Simulation summary

WC gives the (010) surface of NiAl3 in C2/m (8.3 Å film) a theoretical band gap of 0.00 eV. As measured, bulk NiAl3 (Pnma) has a band gap of 0 eV (metallic, no gap).
LDA predicts that a two-dimensional crystal of orthorhombic Hf₂As₂BrI in Pmm2 (layer number N = 1) has a theoretical band gap of 0.00 eV.
PBE gives orthorhombic TaHf₂Ge₄Si₂ in C222 a theoretical band gap of 0.00 eV.
rev-vdW-DF2 gives a two-dimensional crystal of orthorhombic ordered GeTe₀.₅Se₀.₅ in Pmc2₁ (3-layer slab) a theoretical band gap of 0.45 eV.
PBE gives monoclinic NbTaZrN₃ in Cm a theoretical band gap of 0.00 eV.
HSE06@PBE predicts that trigonal GaInSSe in P3m1 has a theoretical band gap of 1.36 eV.
HSE06@PBE gives YOI in P4/nmm a theoretical band gap of 4.48 eV.
PBEsol gives the (010) surface of InGaAlAs3 in Imm2 (8.2 Å film) a theoretical band gap of 0.93 eV.
r2SCAN gives the (110) surface of Mg2ZnPd in Fm-3m (11.4 Å film) a theoretical band gap of 0.00 eV.
HSE06@PBE gives a two-dimensional crystal of rhombohedral CdP₂SnS₆ in R3̄ (2-layer slab) a theoretical band gap of 2.30 eV.
PBE gives tetragonal TiCaBaO₄ in I4mm a theoretical band gap of 1.81 eV.
HSE06 predicts that a two-dimensional crystal of monoclinic SnZrS₄ in P2/m (4-layer slab) has a theoretical band gap of 0.82 eV.